{"compound": "ZrO2 with an amorphous structure", "system": "reaction Zr-O + CH3OH → Zr-OCH3 + H-O of one molecule with one Zr-O bond, single typical site: bond length 2.05 Å, Zr under attack with 6 O neighbors, departing O with 3 Zr neighbors and angles to the bond of 99° and 125°", "method": "r²SCAN+rVV10", "remark": "this method missed its lab check on reaction energies; a learned potential made the glass; other bonds change too; the search is unsure in glasses with a metal; the molecule splits at another bond first", "reaction energy (from the free gas and the empty glass, negative if favourable) [eV]": 2.27}
{"compound": "hexagonal lanthanum sesquioxide", "space_group": "P-3m1, No. 164", "system": "Si-H pair (Si_La–H_i), charge +2, atom: O with 1 H at 0.98 Å and 5 La at 2.61 to 2.82 Å, 1.0 Å from the defect", "method": "r²SCAN ΔSCF", "remark": "such values missed their lab check", "core-level O 1s binding-energy shift (relative to the same site in the perfect crystal) [eV]": 2.70, "core-level O 1s binding-energy shift (relative to the mean over O's sites in the perfect crystal) [eV]": 2.44, "initial-state part of the O 1s shift (relative to the same site in the perfect crystal) [eV]": 1.61, "final-state (screening) part of the O 1s shift (relative to the same site in the perfect crystal) [eV]": 1.09}
{"compound": "product adduct in the gas-phase ligand-exchange reaction of Ti(CH3)Cl3 with Al(C2H5)3 to give Ti(C2H5)Cl3 and Al(C2H5)2(CH3)", "system": "calculated as a singlet", "method": "ωB97M-V//ωB97X-D3(BJ)", "remark": "not checked against measurements", "enthalpy at 298 K relative to the separated reactants [kJ/mol]": -48.3}
{"compound": "elementary step RhCl(CO)2* → RhCl(CO)* + CO* on Rh(211) at an Si precoverage of 3.7 nm⁻²", "system": "surface cell area 1.07 nm²", "method": "harmonic transition-state theory on RPBE//rev-vdW-DF2", "remark": "a bond is so stretched that an adsorbate may be little more than its pieces; a ligand is bound by another atom than usual; an adsorbed state may be short-lived; it may split as it lands; may be too fast, as any rise to the separated fragments isn't counted", "log10 of the forward rate constant in s⁻¹ (200 °C)": 12.7, "log10 of the forward rate constant in s⁻¹ (300 °C)": 12.7, "log10 of the forward rate constant in s⁻¹ (400 °C)": 12.6}
{"compound": "wurtzite aluminium nitride", "space_group": "P63mc, No. 186", "system": "Zr-N pair (Zr_Al–N_i), charge -2, Cs symmetry, local vibrational mode: the 2nd highest of 3, mostly of atoms other than the defect's N", "method": "r²SCAN", "isotope shift of the harmonic wavenumber (¹⁵N in place of ¹⁴N at the defect's N) [cm-1]": -2.8, "isotope shift of the harmonic wavenumber (¹⁵N in place of ¹⁴N at an N 2.31 Å from the defect's N) [cm-1]": -26.8}
{"compound": "(100)-oriented freestanding β-Ga2O3 (C2/m) film 6 cation layers thick", "system": "planes indexed in a 12.2 × 3.0 × 5.8 Å lattice, (2×1) surface mesh, loading of 5 H2O/35 Å² on each face", "method": "r²SCAN+rVV10", "remark": "not checked against measurements; some molecules are loosely bound and turn easily; sensitive to the arrangement of H", "mean Bader charge of H2O bound to no cations (at the face with the lower vacuum level) [e]": 0.00, "mean bond length of H2O bound to 1 cation (at the face with the lower vacuum level) [Å]": 2.04, "mean Bader charge of H2O bound to 1 cation (at the face with the lower vacuum level) [e]": 0.01}
{"compound": "rutile tin(IV) oxide", "system": "Ni at the Sn position (Ni_Sn), charge +1, spin 1/2, about C2v symmetry, nucleus: Sn with 6 O at 2.05 to 2.09 Å, 3.63 Å from the atom with the most spin, mean of 2 alike", "method": "PBEsol on HSE06 geometries", "remark": "the isotropic part lacks core polarization", "isotropic ¹¹⁹Sn hyperfine coupling a [MHz]": 32.7, "axial ¹¹⁹Sn hyperfine coupling b (A∥ = a + 2b) [MHz]": -0.24}
{"compound": "Mo (molybdenum)", "space_group": "Im-3m, No. 229", "system": "Rh randomly substituted for Mo, N_defects/N_sites = 12.0/100", "method": "r²SCAN on PBEsol geometries", "rough share of the projected density of states at the Fermi level (on Mo) [%]": 81, "rough share of the projected density of states at the Fermi level (on Rh) [%]": 19}
{"compound": "a 4-atom Au cluster on monolayer 1T-PtSe2", "system": "lowest flat-lying form", "method": "r²SCAN+rVV10", "shortest Au-Au distance within the cluster [Å]": 2.63, "shortest distance to a surface Se atom [Å]": 2.52, "net Bader charge on the cluster [e]": -0.09, "net Hirshfeld spin moment on the cluster [μB]": 0.0, "adhesion energy against the free cluster frozen in this shape (positive if bound) [eV]": 2.38}
{"compound": "α-cristobalite SiO2(101) with 4.9 single silanols per nm²", "system": "band of the Si-O stretch of OH bonded to Hf and Si (one mode per cell) at the reacting site after the step O-HfI3* + H2O → O-HfI2(OH)* + HI (earlier: HfI4 binds at O-H and loses I as HI), 1.6 nm² cell", "method": "GGA-PBEsol", "remark": "not checked against measurements; the product may have lower forms; less sure, as it couples to atoms that were held; rough, from few k-points", "infrared intensity (per cell, summed over both in-plane directions) [km/mol]": 330}
{"compound": "Si(100)-2×1 with the dangling bond of every dimer atom saturated by one F", "system": "etch step (*Si)2SnF2 → the surface without it + SnF2(g) (SnF2 leaving; once the site has reacted with 1 F2; Sn in place of the reacting Si atom), 1.18 nm² surface cell", "method": "HSE06-D3(BJ)//r²SCAN+rVV10", "remark": "r2SCAN+rVV10 missed its lab check on desorption; the product is barely a minimum", "desorption energy of the gaseous product [eV]": 0.82}
{"compound": "baddeleyite-type hafnium(IV) oxide", "system": "Y-Li pair (Y_Hf–Li_i), charge +1, spin 1/2, about C1 symmetry, nucleus: O with 2 Hf at 2.10 to 2.23 Å and 1 Y at 2.28 Å, with the most spin", "method": "r²SCAN on HSE06 geometries", "remark": "a lower, rearranged state exists", "quadrupole coupling eQVzz/h of ¹⁷O [MHz]": -11.3, "net spin on the atom (in its Voronoi cell) [electrons]": 0.640}
{"compound": "Co (cobalt metal)", "space_group": "P63/mmc, No. 194", "system": "constant hydrostatic P = −2 GPa, tension ∥ [0001], other σij relaxed, σ and ε referenced to the state under P alone", "method": "GGA-PBEsol", "volume change (at 1% tensile strain) [%]": 0.6, "volume change (at 2.5% tensile strain) [%]": 1.5, "volume change (at 5% tensile strain) [%]": 3.1, "volume change (at 7.5% tensile strain) [%]": 4.8, "volume change (at 10% tensile strain) [%]": 6.5}
{"compound": "Zn2SnO4 (P4122) with Sb on 25% of the Sn sites (3.1×10²¹ cm⁻³)", "system": "periodic array of neutral dopants, at the undoped r2SCAN lattice", "method": "r²SCAN", "remark": "not checked against measurements", "change from spin-orbit coupling in the Fermi level's depth in the band (undoped host with as many electrons in rigid bands) [eV]": -0.001}
{"compound": "bare Ru(0001)", "system": "band of the symmetric C-H stretch of CH3 bonded to three Ru (one mode per cell) at the reacting site before the step Me* → CH2* + H* (earlier: Me is adsorbed alone), 1.0 nm² cell", "method": "r²SCAN+rVV10", "remark": "not checked against measurements", "infrared intensity (per cell, field normal to the surface) [km/mol]": 0.1}
{"compound": "4H-carborundum", "system": "Al-Sc pair (Al_Si–Sc_Si), 4H polytype, charge -1, spin 1/2, on the hexagonal site of Si and the quasi-cubic site of Si, about Cs symmetry, nucleus: Sc with 4 C at 2.09 to 2.17 Å, part of the defect, 2.14 Å from the atom with the most spin", "method": "HSE", "net spin on the atom (in its Voronoi cell) [electrons]": 0.103, "net s spin on the atom (in its PAW sphere) [electrons]": 0.007, "net p spin on the atom (in its PAW sphere) [electrons]": 0.031, "net d spin on the atom (in its PAW sphere) [electrons]": 0.099}
{"compound": "bare Ti-terminated TiN(111)", "system": "etch step NF3(g) → 3 F (each on 3 Ti) + N (on 3 Ti) (NF3 breaking its N-F bond), 0.93 nm² surface cell", "method": "r²SCAN+rVV10", "remark": "not checked against measurements; its electronic state is in doubt; r2SCAN+rVV10's magnetism here may be an artefact", "reaction energy (from the separated reactants to the product) [eV]": -16.96}
{"compound": "the third transition state in the aqueous cleavage of the Ti-O bond of Ti(OH)3-OTi(OH)3 (a cluster model of TiO2) by two HF", "system": "3 further explicit waters, etchant at 1 mol/L, its parts already together, a path on which the metal first binds the new group; at this point: Ti-O breaks", "method": "ωB97M-V/SMD//B3LYP-D4", "Ti-O Wiberg bond order (bond to the leaving group)": 0.06, "intrinsic atomic orbital charge on the central Ti [e]": 1.46, "intrinsic atomic orbital charge on the leaving O [e]": -0.70}
{"compound": "reaction Cu(P(CH3)3)(Cp)* → Cu(Cp)* + P(CH3)3* on Al/Cu-terminated η2-CuAl(001) (axes b < c < a)", "method": "optB88-vdW//rev-vdW-DF2", "remark": "the same calculation in rev-vdW-DF2 missed its lab check", "activation barrier from the adsorbed reactant [eV]": 0.09, "energy of the transition state relative to the gas-phase reactant [eV]": -1.97}
{"compound": "Si(OEt)4 adsorbed on Si0.5Ge0.5(100), with OH on each dimer's Si and H on its Ge, on alternate sides of the row", "system": "undissociated, 0.82 molecules/nm²", "method": "rev-vdW-DF2//r²SCAN+rVV10", "remark": "not checked against measurements; one random arrangement of the alloy", "adsorption energy (negative if bound) [eV]": -0.96}
{"compound": "amorphous InGaO_x (In/Ga = 2/1)", "system": "O atom (bonded to 4 In; to 3 In and 1 Ga without the defect; 2.27 Å from the defect) at an O vacancy (charge +2; the missing O was bonded to 4 In; nearest metals In at 1.8 Å, In at 2.3 Å, In at 2.5 Å, In at 2.8 Å and Ga at 3.5 Å)", "method": "LAK on r²SCAN geometries", "remark": "such values missed their lab check; a learned potential made the glass; includes a lasting rearrangement of the glass", "quadrupole coupling C_Q of ¹⁷O [MHz]": 4.86}
{"compound": "corundum (aluminum(III) oxide)", "system": "C-La pair (C_Al–La_Al), charge 0, C1 symmetry, local vibrational mode: the 2nd highest of 3", "method": "r²SCAN", "remark": "its lab check passed, but had no case like this", "harmonic wavenumber [cm-1]": 1160, "harmonic wavenumber (¹³C in place of ¹²C at the defect's C) [cm-1]": 1138}
{"compound": "gas-phase ligand exchange Ru(dmpd)2 + AlCl3 → Ru(dmpd)Cl + Al(dmpd)Cl2", "system": "dmpd: 2,4-dimethylpentadienyl", "method": "r²SCAN-D4//ωB97X-D3(BJ)", "remark": "not checked against measurements", "reaction enthalpy at 298 K [kJ/mol]": 123.7}
{"compound": "coherent epitaxial film of Al0.25Ga0.75N on the (0001) surface of GaN", "system": "N atom (bonded to 4 Ga at 1.94 to 1.96 Å; 3.2 Å from the defect's centre; 4.2 Å into the GaN from the interface at the Ga face (0001) of GaN) at an N vacancy (charge 0; spin moment 1 μB; 4.2 Å into the GaN from the interface at the Ga face (0001) of GaN) in a stack", "method": "r²SCAN ΔSCF on HSE06 geometries", "remark": "atoms' shifts narrowly missed their lab check; one small model of the interface; the alloy is an ordered stand-in; the mean of any spin-split line", "core-level N 1s binding-energy shift (relative to the mean line inside the GaN without the defect) [eV]": -0.12}